We ran HSE06 hybrid DFT on an interstitial Al atom in diamond cubic silicon (lowest-energy configuration for each charge state) and found that its isotropic principal value of the elastic dipole (positive if it expands the crystal) (charge +1, Fermi level at the valence band top) is 7.7 eV.